Computed values

reaction IrCp(CO)2* → Ir(cyclo[CCHCHCHCH])(CO)2* + H* on Ir(111)
functional: optB88-vdW//rev-vdW-DF2
remark: the same calculation in rev-vdW-DF2 missed its lab check; an adsorbate's ring lies on the surface, and has nearly left its metal
activation barrier relative to the adsorbed reactant: 0.80 eV

elementary step CH3CH2I(ad) → CH3CHI(ad) + H(ad) on acac-modified Ru(0001) (ligand density 2.5 nm⁻²), 1.59 nm² cell, acac: acetylacetonate
functional: RPBE//rev-vdW-DF2
remark: the barrier may be too high, as the path starts above the reactants' lowest state; the reactant is unbound in this method, so this means little
activation barrier relative to the adsorbed reactant: 0.76 eV

elementary step CH3OH(ad) → CH2OH(ad) + H(ad) on acac-modified Mo(110) (ligand density 2.3 nm⁻²), 1.75 nm² cell, acac: acetylacetonate
functional: RPBE//rev-vdW-DF2
remark: the layer has a lower arrangement that the search missed; the barrier may be too high, as the path starts above the reactants' lowest state
activation barrier relative to the adsorbed reactant: 1.21 eV
reverse barrier referenced to the products adsorbed separately: 1.00 eV

elementary step N2H4* ⟶ NH2NH* + H* on a Rh(211) surface precovered with hexafluoroacetylacetonate at 1.7 nm⁻², 1.78 nm² cell, hfac: hexafluoroacetylacetonate
functional: r2SCAN+rVV10//rev-vdW-DF2
remark: the same calculation in rev-vdW-DF2 missed its lab check on clean surfaces' barriers; the layer rearranges into a higher form than its reference, and a lower one may exist; the layer has a lower arrangement that the search missed; the barrier may be too high, as the path starts above the reactants' lowest state; the search may have missed a lower arrangement of the layer; the slab's lower magnetic state isn't used
activation barrier relative to the adsorbed reactant: 1.42 eV
reverse barrier referenced to the products adsorbed separately: 1.34 eV